1. orthorhombic Ni5PtZn2 [Cmmm]: DFT-r2SCAN mean ε2 over 800–2500 nm (interband only, no Drude term) 47
2. monoclinic Ca2MgPt2Ge3 [Cm]: DFT-r2SCAN mean atomic volume 19 A^3/atom
3. hexagonal TiTaInC [P-6m2]: DFT-r2SCAN Ti 3d orbital occupancy per atom 2.8, occupied Ti 3d band centre relative to EF -2.55 eV, Ta 5d orbital occupancy per atom 3.9, occupied Ta 5d band centre relative to EF -3.21 eV, In 5s orbital occupancy per atom 1.1, occupied In 5s band centre relative to EF -5.95 eV
4. C6H6N4O3Pb [P-1]: r2SCAN+rVV10 heat of formation -0.3 eV per atom
5. trigonal Cs3GdSb2O6 [P-3m1], 121Sb Mössbauer spectroscopy: DFT-r2SCAN Sb IS vs. InSb 0.51 mm/s, nuclear quadrupole coupling constant of antimony 12.70 mm/s, zz component of the Sb electric-field-gradient tensor in its principal axis system -29.0 ×10²¹ V/m², (Vxx − Vyy)/Vzz at the Sb site 0.00
6. KGdMnSe3 [Cmcm]: r2SCAN+rVV10 density of states effective mass for electrons 4.6 m0, NC (300 K) 2.4e+20 per cm³, gap to the next-higher conduction band in the same spin channel 0.01 eV, hole effective mass 2.4 m0, hole density-of-states effective mass 4.4 m0, VB effective density of states at 300 K 2.3e+20 per cm³
7. orthorhombic GaRhO3 [Cmc21]: r2SCAN+rVV10 average Bader volume of Ga 8.5 Å^3, average Bader volume of Rh 12.0 Å^3, average Bader volume of O 11.0 Å^3
8. Sc2MgRh4Ga [R-3m]: DFT-r2SCAN electronic density of states at the Fermi level N(EF) 0.34 per eV per atom
9. orthorhombic ScOsB2 [Pnma]: DFT-r2SCAN bare plasma frequency ωpl 2.03 eV, Fermi velocity vF (rms) 2.36 ×10⁵ m/s, bulk resistivity × electron mean free path 30.6 ×10⁻¹⁶ Ω m², minimum unscreened plasma frequency 1.92 eV, largest intraband plasma frequency 2.18 eV, resistivity–mean free path product along the best axis 27.1 ×10⁻¹⁶ Ω m²
10. tetragonal CaRu4B4 [P42/n]: DFT-r2SCAN average Bader volume of Ca 12.8 Å^3, average Bader volume of Ru 15.6 Å^3, average Bader volume of B 8.9 Å^3
11. Ca2AgZn4Al3 [P-4m2]: DFT-r2SCAN Ag 4d orbital occupancy per atom 9.8, occupied Ag 4d band centre relative to EF -5.12 eV, Zn 3d orbital occupancy per atom 10, occupied Zn 3d band centre relative to EF -7.52 eV, Al 3p orbital occupancy per atom 3.3, occupied Al 3p band centre relative to EF -2.43 eV
12. triclinic AgBr4Cl [P-1]: r2SCAN+rVV10 ΔE(VB1–VB2) 0.01 eV
13. hexagonal K3Li2Ba3Al4O2(BO3)6F [P-62c]: r2SCAN with spin–orbit coupling energy separation of the spin-split valence bands 0.00 meV, conduction-band spin splitting Δc 0.00 meV
14. monoclinic C15H16O4 [P21]: r2SCAN+rVV10 average Bader volume of C 9.4 Å^3, average Bader volume of H 6.5 Å^3, average Bader volume of O 15.9 Å^3
15. monoclinic MnNi2Pt8 [C2/m]: DFT-r2SCAN average Bader volume of Mn 9.5 Å^3, average Bader volume of Ni 10.0 Å^3, average Bader volume of Pt 16.2 Å^3
16. EuPdPtAl2 [P4/nmm]: DFT-r2SCAN mean atomic volume 19 A^3/atom
17. tetragonal Sc2IrPt3Ge4 [P-4m2]: DFT-r2SCAN nearest-neighbour Pt–Ge distance 2.38 Å, nearest-neighbour Ir–Ge distance 2.49 Å, nearest-neighbour Sc–Ge distance 2.98 Å
18. orthorhombic Sr2AgGa2 [Amm2]: DFT-r2SCAN real permittivity ε′ at 633 nm -6.1, imaginary part of the dielectric constant at a wavelength of 633 nm 8.9
19. monoclinic Rb2PrErTe4 [P2/m]: r2SCAN+rVV10 hole effective mass along the b axis 0.39 m0, mh* (∥ a) 0.39 m0, effective mass of holes along c* 2.4 m0
20. monoclinic Sc2MoMn3 [C2/m]: DFT-r2SCAN (remark: metallic, and in good metals electrons carry most of the heat) Pugh ratio (K/G) 1.62, longitudinal acoustic velocity 4.94 km/s, transverse sound velocity 2.88 km/s, average sound velocity 3.19 km/s, characteristic Debye temperature Θ 370 K, κL,min 0.90 W m⁻¹ K⁻¹
21. CeY3S6 [P21/m]: r2SCAN shifted to the HSE06 gap n∞ 2.37, high-frequency dielectric constant 5.62, refractive index n (λ = 589 nm) 2.47, long-wavelength birefringence 0.027, birefringence at a wavelength of 589 nm 0.026, photon energy hν at the 1 per micron onset of direct absorption 3.21 eV
22. orthorhombic Cr2NiPt6 [Fmmm]: DFT-r2SCAN average Bader volume of Cr 9.2 Å^3, average Bader volume of Ni 10.2 Å^3, average Bader volume of Pt 16.7 Å^3
23. monoclinic TlMnPaSe4 [P21/m]: r2SCAN+rVV10 zz component of the Tl electric-field-gradient tensor in its principal axis system -8.82 ×10²¹ V/m², (Vxx − Vyy)/Vzz at the Tl site 0.03, zz component of the Mn electric-field-gradient tensor in its principal axis system -3.36 ×10²¹ V/m², (Vxx − Vyy)/Vzz at the Mn site 0.17, Mn NQCC (absolute value) 26.8 MHz, highest ν_NQR(Mn) 7.99 MHz
24. AuSe4S2Br2 [P-1]: r2SCAN+rVV10 mean atomic volume 26 A^3/atom
25. orthorhombic Mo2NiPd6 [Fmmm]: DFT-r2SCAN average Bader volume of Mo 13.3 Å^3, average Bader volume of Ni 11.4 Å^3, average Bader volume of Pd 15.4 Å^3
26. orthorhombic Sr4TiOsO8 [Cmmm]: DFT-r2SCAN μ_Ti -0.04 μB, μ_Os 0.95 μB
27. hexagonal K2GeSi3O9 [P63/m]: r2SCAN with spin–orbit coupling energy separation of the spin-split valence bands 0.00 meV, valence-band linear Rashba/Dresselhaus spin-splitting coefficient 0.00 eV Å, conduction-band spin splitting Δc 0.00 meV, spin-splitting coefficient αCB 0.00 eV Å
28. rhombohedral lanthanum iron borate [R32]: r2SCAN+U zz component of the La electric-field-gradient tensor in its principal axis system -7.72 ×10²¹ V/m², (Vxx − Vyy)/Vzz at the La site 0.00, La NQCC (absolute value) 38.5 MHz, highest ν_NQR(La) 8.24 MHz, zz component of the Fe electric-field-gradient tensor in its principal axis system -1.34 ×10²¹ V/m², (Vxx − Vyy)/Vzz at the Fe site 0.67
29. tetragonal Y5Al2As [I4/mcm]: DFT-r2SCAN average Bader charge of Y 1.27 e, average Bader charge of Al -2.10 e, average Bader charge of As -2.05 e
30. linnaeite (tricobalt tetrasulfide): DFT-r2SCAN Co 3d orbital occupancy per atom 7.6, centre of gravity of the occupied Co 3d states with respect to the top of the valence band -2.00 eV, S 3p orbital occupancy per atom 4.6, centre of gravity of the occupied S 3p states with respect to the top of the valence band -3.98 eV
31. Sc2Au3Al5 [Cmc21]: DFT-r2SCAN mean atomic volume 18 A^3/atom
32. Fr5NpO6 [C2/m]: DFT-HSE06 calculated smallest direct band-gap energy Eg,dir 3.20 eV, calculated band gap including spin-orbit coupling 2.81 eV, calculated smallest direct gap including spin–orbit coupling (SOC) 2.84 eV